Simulation summary

Ca2ZrTiO6 in P4/mmm by DFT-PBE -> energy of formation -3.10 eV per atom
Ta5MoC6 in Cmmm by RPBE (remark: doubtful: it includes the strain energy of another functional's geometry) -> energy of formation -0.53 eV per atom